{"formula": "Sr2CaSnN", "sg": "P4/mmm", "xc": "r2SCAN+rVV10", "spectral reflectance R(λ) at 450 nm [%]": 27, "spectral reflectance R(λ) at 550 nm [%]": 20, "spectral reflectance R(λ) at 633 nm [%]": 28, "spectral reflectance R(λ) at 650 nm [%]": 28}
{"formula": "In2Ga9Sn", "sg": "P4/mmm", "xc": "DFT (r2SCAN)", "spectral reflectance R(λ) at 450 nm [%]": 91, "spectral reflectance R(λ) at 550 nm [%]": 91, "spectral reflectance R(λ) at 633 nm [%]": 90, "spectral reflectance R(λ) at 650 nm [%]": 90}
{"formula": "Ba3Pd2Ga4", "sg": "P-6m2", "xc": "DFT (r2SCAN)", "spectral reflectance R(λ) at 450 nm [%]": 38, "spectral reflectance R(λ) at 550 nm [%]": 49, "spectral reflectance R(λ) at 633 nm [%]": 56, "spectral reflectance R(λ) at 650 nm [%]": 58}
{"formula": "MgAg8Ga4", "sg": "C2/m", "xc": "DFT (r2SCAN)", "spectral reflectance R(λ) at 450 nm [%]": 68, "spectral reflectance R(λ) at 550 nm [%]": 72, "spectral reflectance R(λ) at 633 nm [%]": 74, "spectral reflectance R(λ) at 650 nm [%]": 74}